- amorphous In-Ga oxide (In:Ga = 2:1), Ga atom (bonded to 5 O; 2.54 Å from the defect) at an O vacancy with one H 2.8 Å away (charge -1; as H on metal; the missing O was bonded to 2 In and 2 Ga; the metals nearest to the vacant site are In at 1.8 Å, Ga at 1.9 Å, In at 2.2 Å, Ga at 2.5 Å and Ga at 3.6 Å): r2SCAN (remark: not checked against measurements; a learned potential made the glass; metals trap two of the electrons, and in HSE06 such forms are almost never as stable as charge +1; includes a lasting rearrangement of the glass; without the cell's charged background, about 0.2 eV higher per unit of positive charge; with the core hole its sign may differ) initial-state Ga 1s core-level shift (CLS) from the mean Ga binding energy in the defect-free film 0.26 eV, initial-state Ga 1s core-level shift (CLS) from the same atom's binding energy in the pristine structure 0.09 eV
- reaction Al(EtCp)(CH3)* → Al(EtCp)* + CH3* on Al-terminated Ni2Al3(10-11): rev-vdW-DF2 (remark: this method puts whole depositions too far uphill; an adsorbate's ring lies on the surface, and has nearly left its metal) energy change of the surface reaction, each species adsorbed on its own -0.39 eV
- unpassivated (001) face of β-Mo2N, ordered monolayer of the amine C8H19N (R-NH2 → RNH2*, R = octyl), grafting density 5.54 molecules/nm², 1 per simulation cell: rev-vdW-DF2 (remark: r2SCAN+rVV10's magnetism here may be an artefact) number of gauche torsions along the tails, Ng 0 per cell, number of adsorbate–surface bonds averaged over the molecules 1 per molecule, bond length between the molecule's anchoring N atom and the substrate Mo 2.30 Å
- gaseous PtF(acac), name: (acetylacetonato)fluoroplatinum: G0W0@ωB97X-D3(BJ)//ωB97X-D3(BJ) (remark: not checked against measurements) negative of the energy of occupied level 19 relative to vacuum, counted from the highest, degenerate levels grouped 17.0 eV, negative of the energy of occupied level 20 relative to vacuum, counted from the highest, degenerate levels grouped 17.8 eV, negative of the energy of occupied level 21 relative to vacuum, counted from the highest, degenerate levels grouped 18.9 eV, negative of the energy of occupied level 22 relative to vacuum, counted from the highest, degenerate levels grouped 20.1 eV, negative of the energy of occupied level 23 relative to vacuum, counted from the highest, degenerate levels grouped 23.3 eV, negative of the energy of occupied level 24 relative to vacuum, counted from the highest, degenerate levels grouped 24.6 eV
- hydroxylated (101) face of α-cristobalite SiO2 with 4.9 OH nm⁻² present as single silanols, band of the O-H stretch of hydrogen-bonded OH bonded to Ta (one mode per cell) at the reacting site before the step Ta-O-H* + HfCl4 → Ta-O-HfCl3* + HCl (earlier: TaCl5 binds at O-H and loses Cl as HCl, then H2O replaces the grafted group's Cl with OH, releasing HCl (four times)), computational cell 1.6 nm² in area: r2SCAN+rVV10 (remark: such values missed their lab check in r2SCAN+rVV10; rough for a hydrogen-bonded group) anharmonic frequency (Morse estimate) 3216 cm⁻¹
- bismuth interstitial in hydrogenated silicon nitride glass (SiN:H), 20 at.% hydrogen, defect charge +3, energetically preferred site of each cell, arithmetic mean over cells: r2SCAN (remark: this method missed its lab check; the glass is a bond-switching model; the guest binds to a flaw of the glass in some cells) nearest-neighbor distance of Bi 2.30 Å
- InGaZnO4 glass, reaction Ga-O + H2O → Ga-OH + H-O of one molecule with one Ga-O bond, reaction at Ga in 4-fold O coordination, cleaving a representative 1.84 Å bond to O that is linked to 2 Ga and 1 Zn at 115° and 122° to the cleaved bond: r2SCAN+rVV10 (remark: not checked against measurements; a learned potential made the glass; other bonds change too; the search is unsure in glasses with a metal) insertion energy of the intact molecule from the gas phase to a site beside the bond in the empty glass 0.37 eV
- H3O⁺-assisted hydrolysis of SiF3–OSi(OH)3 (a cluster mimicking SiO2) at the Si–O bond in water, 4 additional explicit water molecules, 1 M etchant, associative mechanism: ωB97M-V/C-PCM//B3LYP-D4 (remark: this method missed its lab check; probably too high, as the hydronium must stay beside the bond) ΔG‡ of TS4 (Si–O bond scission) measured from the separated reactants at 25 °C 63.1 kJ mol⁻¹, Gibbs free energy of the product complex relative to the separated reactants at 25 °C 42.7 kJ mol⁻¹
- InAl7N8 (Cm), Pd on In's site, an ordered alloy: r2SCAN closest palladium–nitrogen distance, charge state -1 2.14 Å, displacement of Pd from the lattice site in charge state -1 0.09 Å, closest palladium–nitrogen distance, charge state -2 2.10 Å, displacement of Pd from the lattice site in charge state -2 0.38 Å, closest palladium–nitrogen distance, charge state -3 2.14 Å, displacement of Pd from the lattice site in charge state -3 0.48 Å
- ordered Ga0.125Al0.875N (No. 8), Nb_Ga, ordered phase of the alloy: HSE06 (remark: less sure for a partly filled d or f shell; the host's gap may be too narrow) (+2/+1) charge transition level above the VBM 2.71 eV, (+2/+1) charge transition level below the CBM 2.51 eV, (+1/0) charge transition level above the VBM 3.50 eV, (+1/0) charge transition level below the CBM 1.73 eV, (0/−1) charge transition level above the VBM 5.02 eV, (0/−1) charge transition level below the CBM 0.21 eV
- InP, Nb_In, most stable geometry for each charge state: r2SCAN defect relaxation volume for q = 0 -3.7 Å³, slope of the defect formation energy versus biaxial strain in the (001) plane (tensile positive) for charge state 0 14 meV/%, strain derivative of the defect formation energy under uniaxial tension along [110], charge state 0 7 meV/%
- amorphous InGaZnO_x (In/Ga/Zn molar ratio 3/2/1), Ga atom (bonded to 4 O; 2.52 Å from the defect) at interstitial H (charge -1; as a hydroxyl; nearest metals Ga at 2.5 Å, In at 2.6 Å, Zn at 2.6 Å, Zn at 3.0 Å and In at 3.1 Å): HSE06 on r2SCAN geometries (remark: such values missed their lab check; a learned potential made the glass; it may ionize in a larger cell; metals trap two of the electrons, and in HSE06 such forms are almost never as stable as charge +1; includes a lasting rearrangement of the glass; the sign means little, as η is near 1) nuclear quadrupole coupling constant C_Q of ⁷¹Ga -27.7 MHz
- amorphous InGaZnO_x (In/Ga/Zn molar ratio 2/1/2), In atom (bonded to 5 O; 3.33 Å from the defect) at an O vacancy (charge +2; the missing O was bonded to 2 In, 1 Ga and 1 Zn; nearest metals Zn at 2.0 Å, Ga at 2.5 Å, In at 2.6 Å, In at 2.7 Å and Ga at 2.8 Å): LAK on r2SCAN geometries (remark: such values missed their lab check, which had only other elements; a learned potential made the glass) ¹¹⁵In NQCC (C_Q) 132 MHz
- amorphous In-Ga-Zn oxide (In:Ga:Zn = 3:1:1), metal atom (of those within 4 Å) whose 1s level changes most at interstitial H (charge +1): HSE06 on r2SCAN geometries (remark: such values missed their lab check; a learned potential made the glass; some sites include a lasting rearrangement of the glass) mean absolute ⁶⁷Zn quadrupolar coupling constant C_Q over 6 sites where that atom is Zn 34.4 MHz, smallest absolute ⁶⁷Zn quadrupole coupling constant C_Q among 6 sites occupied by Zn 17.1 MHz, highest absolute value of C_Q(⁶⁷Zn) across 6 Zn-occupied sites 48.7 MHz, ⁶⁷Zn C_Q magnitude std. dev. (1σ, 6 Zn sites) 10.8 MHz
- bare (0001)-oriented ruthenium surface, surface Ru atom (bonded to 9 Ru, and to Cl and W of the adsorbate; 0.1 Å above the adsorbate-free surface's top heavy atom; one of 2 alike) beside reacted WCl6 (split into Cl4W (on Ru) and 2 × Cl (on Ru)), coverage 0.99 × 10¹⁴ cm⁻²: r2SCAN on r2SCAN+rVV10 geometries (remark: other products may be lower) ground-state QTAIM charge of Ru 0.01 e, QTAIM charge of Ru in the presence of the core hole, including the hole's charge -0.27 e, range (max − min) of Ru 3d5/2 shifts over like atoms in the initial-state approximation 0.06 eV
- wurtzite AlN (P63mc), Hf on Al's site next to a vacancy of N, charge -2, atom: Al with 3 N at 1.97 to 1.98 Å, 1.8 Å from the defect: HSE06 ΔSCF on r2SCAN geometries (remark: such values missed their lab check, which had only other elements) binding-energy shift of the Al 2p photoemission peak from its position in the defect-free material -2.05 eV
- t-phase HfO2 (P42/nmc) with 6.25% Ag (cation-site basis) and 4.69% compensating O vacancies (O-site basis), fully relaxed, single Hf30Ag2O61 SQS: r2SCAN+rVV10 (remark: not checked against measurements; the tetragonal cell is distorted, and is tetragonal only on average) Hill bulk modulus, BH 212 GPa, Hill average of the shear modulus, μH 79 GPa
- (01-12) surface of α-AlF3 at its hexacoordinate site, ligand transfer F* + NbCl5 → Cl* + NbFCl4, which hands Cl to a top Al atom (originally bonded to 6 F), periodic surface cell, 1.92 nm² in area: r2SCAN+rVV10 (remark: this method missed its lab check on barriers; a higher saddle may lie on the way; a lower path may exist) reaction barrier with respect to the adsorbed reactant 1.26 eV, apparent activation barrier relative to the separated reactants -0.55 eV, activation energy of the reverse reaction, measured from the adsorbed products 1.03 eV
- 3-atom Re nucleus on a Ta(110) substrate, lowest-energy geometry found, no chemical reaction with the support: RPBE (remark: the same calculation in r2SCAN+rVV10 missed its lab check) −E_form per atom of the adsorbed cluster, relative to isolated adatoms (positive = stable) 0.02 eV, E_detach (one atom to an isolated adatom) 0.24 eV, per-atom energy with the bulk metal as zero 0.71 eV, average binding energy per atom of the supported cluster, free-atom reference (positive = bound) 6.33 eV
- S-substituted zinc blende Zn0.67Mg0.33O (8.33% of anion sites), fully relaxed, single Zn32Mg16O44S4 SQS: r2SCAN+rVV10 CN_eff(Zn) 3.8, average bond length of Zn 1.992 Å, CN_eff(Mg) 4.0, average bond length of Mg 1.969 Å, CN_eff(O) 4.0, average bond length of O 1.975 Å
- HfO2 (Pca21), Y on Hf's site, charge 0, spin 1/2, about C1 symmetry, nucleus: Hf with 7 O at 2.03 to 2.25 Å, 2.25 Å from the atom with the most spin: HSE06 (remark: a lower, rearranged state exists; the defect's images may have set the spin's place; the electron may be partly the host's own; the isotropic part lacks core polarization) ¹⁷⁷Hf A-tensor eigenvalue of smallest magnitude -8.43 MHz, intermediate-magnitude principal value of the ¹⁷⁷Hf hyperfine tensor -9.12 MHz, largest-magnitude principal value of the ¹⁷⁷Hf hyperfine tensor -9.58 MHz
- amorphous In-Ga-Zn oxide (In:Ga:Zn = 1:2:1), O atom (bonded to 1 In, 2 Ga and 1 Zn; 3.01 Å from the defect) at an O vacancy holding one H (charge -1; as H on metal; the missing O was bonded to 1 In and 2 Ga; nearest metals Ga at 1.9 Å, Ga at 1.9 Å, Zn at 3.0 Å, Ga at 3.1 Å and Ga at 3.2 Å): r2SCAN (remark: not checked against measurements; a learned potential made the glass; it may ionize in a larger cell; metals trap two of the electrons, and in HSE06 such forms are almost never as stable as charge +1; includes a lasting rearrangement of the glass; without the cell's charged background, about 0.2 eV higher per unit of positive charge; with the core hole its sign may differ) initial-state O 1s core-level shift (CLS) from the mean O binding energy in the defect-free film 0.88 eV, initial-state O 1s core-level shift (CLS) from the same atom's binding energy in the pristine structure 0.08 eV
- interstitial C near the interface of nitrided SiO2 on 4H-SiC(11-20), 0.9 Å into the 4H-SiC from interface 2, bonded to 1 C + 2 Si at charge +2, bonded to 4 Si at charge -2: r2SCAN (remark: one site in one model; shallow levels aren't counted; the defect moves or rebonds away from this site) stable charge state at the VBM of 4H-SiC 1 e, most stable charge state when EF lies at the CBM of 4H-SiC -2 e
- bixbyite In2O3 (Ia-3), N on O's site next to a vacancy of In, charge +1, spin 1/2, on the In site with 6 O at a mean 2.19 Å, about C1 symmetry, nucleus: O with 1 N at 1.36 Å and 2 In at 2.30 to 2.33 Å, 1.36 Å from the atom with the most spin, mean of 2 alike: HSE06 (remark: this charge is never the stable one) p-orbital spin population in the atom's PAW sphere 0.083 electrons
- Si, substitutional Au dopant paired with vanadium in an interstitial position, charge +1, spin 1/2, about C2v symmetry, nucleus: Si with 4 Si at 2.36 to 2.37 Å, 7.07 Å from the atom with the most spin, mean of 2 alike: PBEsol on HSE06 geometries (remark: the ground state is unsure; may be spin-contaminated) spin-up minus spin-down electron count in the atom's Voronoi cell -0.021 electrons
- La2O3 glass, reaction La-O + HCl → La-Cl + H-O of one molecule with one La-O bond, one typical site with d(La–O) = 2.46 Å, CN(attacked La) = 7 O, CN(leaving O) = 4 La, ∠La–O–La = 104°, 106° and 135° to this bond: rev-vdW-DF2 on r2SCAN+rVV10 geometries (remark: the same calculation in r2SCAN+rVV10 missed its lab check on reaction energies; a learned potential made the glass; other bonds change too; the search is unsure in glasses with a metal; the molecule falls apart with no barrier; the attacked bond doesn't fully break; includes a lasting rearrangement of the glass) E(product) − E(empty glass) − E(free molecule) -1.18 eV
- atomic sulfur incorporated interstitially just below the Si-terminated (021) facet of ZrSi2, cell axes with c < a < b, S density 1.6 nm⁻², best site from 0 to 2.58 Å into the slab: rev-vdW-DF2 (remark: metastable, as a structure with a displaced host atom lies over 1 eV lower) max. host atom displacement 0.90 Å, host deformation energy 2.67 eV
- beta-Si3N4 (No. 176), (B_Si–V_N) defect complex, 3-fold Si-coordinated N site, mean distance 1.73 Å, total magnetic moment 0 μB for q = +2 and 1 μB for q = +1: r2SCAN (remark: one charge is never the lowest (negative U); the carrier changes its orbital on the way; such barriers missed their lab check, and real ones can be far lower) Marcus barrier for electron capture in charge state +2 0.63 eV, classical barrier for hole capture at charge state +1 (configuration-coordinate diagram) 0.17 eV, hole capture barrier from Marcus theory (initial charge state +1) 0.16 eV
- Cu (Fm-3m), ordered alloy with Bi on 1 of 16 Cu sites, neutral Cu15Bi cell of symmetry Im-3m, in tension along [110], other stresses relaxed: r2SCAN d(Cu–Cu) (most elongated Cu–Cu bond, tensile strain ε = 0%) 2.491 Å, d(Cu–Cu) (most elongated Cu–Cu bond, tensile strain ε = 1%) 2.523 Å, d(Cu–Cu) (most elongated Cu–Cu bond, tensile strain ε = 2.5%) 2.570 Å, d(Cu–Cu) (most elongated Cu–Cu bond, tensile strain ε = 5%) 2.659 Å, d(Cu–Cu) (most elongated Cu–Cu bond, tensile strain ε = 6.2%) 2.705 Å, d(Cu–Cu) (most elongated Cu–Cu bond, tensile strain ε = 6.9%) 2.729 Å
- amorphous In-Ga-Zn oxide (In:Ga:Zn = 2:1:1), O atom (bonded to 1 In, 2 Ga and 1 Zn at 1.85 to 2.29 Å), defect-free, quenched sample 8: r2SCAN (remark: such values missed their lab check; a learned potential made the glass) ¹⁷O quadrupolar coupling constant C_Q -3.10 MHz, η (EFG) 0.80
- aqueous cleavage of the Ge-O bond of GeF3-OSi(OH)3 (a cluster model of a silicate of Ge) by acid hydrolysis with H3O⁺, 3 additional explicit water molecules, 1 M etchant, associative mechanism: PBE0-D3(BJ)/SMD//B3LYP-D4 (remark: this method missed its lab check) Δ‡G at 25 °C (greatest increase from the reactants or any preceding local minimum) 32.5 kJ mol⁻¹, log10 k (Eyring, per bond, k in s⁻¹, 25 °C, 1 M etchant) 7.1
- amorphous InGaZnO_x (In/Ga/Zn molar ratio 2/3/1), O atom (bonded to 1 In and 2 Ga at 1.86 to 2.30 Å), quenched structure 5, no defects: r2SCAN (remark: such values missed their lab check; a learned potential made the glass) ¹⁷O quadrupolar coupling constant C_Q 5.82 MHz, η (EFG) 0.16